WMoSSe3 (Cm), sheet, 1 layer | PBE+D3(BJ) | energy of cleavage 0.54 J/m^2